Computed values

KNi2P2 (#139), compare: structure; DFT (LDA); theoretical band gap in LDA 0.00 eV
Rb2HfZr3O9 (R3m), compare: mixture; DFT (LDA); theoretical band gap in LDA 3.45 eV
Pr5Pt3Au (P63/mcm), compare: mixture; DFT (LDA) (remark: 4f levels left out); theoretical band gap in LDA 0.00 eV
CrO2F2 (#43), compare: mixture; DFT (LDA); theoretical band gap in LDA 2.67 eV
Ti5Ga3 (#140), compare: elements; DFT (LDA); theoretical band gap in LDA 0.00 eV
NaIn2PS2 (I-4m2), compare: mixture; DFT (LDA); theoretical band gap in LDA 1.00 eV
ZrOS (R-3m), compare: structure; DFT (LDA); theoretical band gap in LDA 1.95 eV
YAc3Te6 (#167), compare: mixture; DFT (LDA); theoretical band gap in LDA 0.85 eV
Nb3CN2 (#193), compare: mixture; DFT (LDA); theoretical band gap in LDA 0.00 eV
NaLuS2 (#166), compare: mixture; DFT (LDA); theoretical band gap in LDA 1.89 eV
In2Sn7 (#166), compare: mixture; DFT (LDA); theoretical band gap in LDA 0.00 eV
cubic ZrPt3, compare: structure; DFT (LDA); theoretical band gap in LDA 0.00 eV
MgZnTi2O6 (R3), compare: mixture; DFT (LDA); theoretical band gap in LDA 3.27 eV
LiOH (#129), compare: structure; DFT (LDA); theoretical band gap in LDA 4.27 eV
Ta4MoC5 (#87), compare: mixture; DFT (LDA); theoretical band gap in LDA 0.00 eV
Ba2Pt3O8 (#12), compare: mixture; DFT (LDA); theoretical band gap in LDA 0.79 eV
PtBrCl (#2), compare: mixture; DFT (LDA); theoretical band gap in LDA 0.52 eV
Fe2P-type HfO2, compare: structure; DFT (LDA); theoretical band gap in LDA 2.05 eV; vs expt.: HfO2 (phase not stated): band gap = 6.0 eV
Li3DyS3 (Pm), compare: mixture; DFT (LDA) (remark: 4f levels left out); theoretical band gap in LDA 1.78 eV
Ta3C2N (#194), compare: mixture; DFT (LDA); theoretical band gap in LDA 0.00 eV
RbBiO3 (#143), compare: structure; DFT (LDA); theoretical band gap in LDA 1.04 eV
SmMnB2 (#62), compare: mixture; DFT (LDA) (remark: 4f levels left out); theoretical band gap in LDA 0.00 eV
Mg2Ru5Sn3 (C2/m), compare: mixture; DFT (LDA); theoretical band gap in LDA 0.00 eV
YFeI (P63/mmc), compare: elements; DFT (LDA); theoretical band gap in LDA 0.00 eV
HgTi4TaF4 (R3m), compare: mixture; DFT (LDA); theoretical band gap in LDA 0.00 eV
Li4Pt3O8 (#166), compare: mixture; DFT (LDA); theoretical band gap in LDA 1.26 eV
InAlN2 (I-42d), compare: mixture; DFT (LDA); theoretical band gap in LDA 1.53 eV; vs expt.: Al0.5In0.5N (alloy, wurtzite, P63mc): optical gap = 2.56 eV (film, sputtered on sapphire, degenerate n-type 10^20-10^21 cm-3, Burstein-Moss shifted)
Ca2BiF7 (Imm2), compare: mixture; DFT (LDA); theoretical band gap in LDA 5.19 eV
NbNi5Te2 (#139), compare: mixture; DFT (LDA); theoretical band gap in LDA 0.00 eV
Ba2NdBiO6 (#14), compare: mixture; DFT (LDA) (remark: 4f levels left out); theoretical band gap in LDA 2.14 eV
La2MgSb4 (#115), compare: elements; DFT (LDA); theoretical band gap in LDA 0.00 eV
LiPtAl2 (#225), compare: elements; DFT (LDA); theoretical band gap in LDA 0.00 eV